{"compound": "trigonal ordered Mg₀.₅Zn₀.₅S₀.₂₅Se₀.₇₅", "space_group": "P3m1", "system": "S-site N (N_S), 1 in 4", "method": "DFT (PBEsol)", "energy of substitution [eV]": 3.07}
{"compound": "tetragonal Y₂Bi₃SbO₈Br₂", "space_group": "I4mm", "method": "DFT (PBEsol)", "me* [m_e]": 0.24}
{"compound": "half-Heusler YNiBi", "system": "neutral B interstitial (Bᵢ), 24-atom cell", "method": "DFT (PBE)", "calculated electronic gap between occupied and empty levels [eV]": 0.000}
{"compound": "rhombohedral GeBi₂S₂Te₂", "space_group": "R3̄m", "method": "MACE-MPA-0 (machine-learned potential)", "V/N [A^3/atom]": 28.0}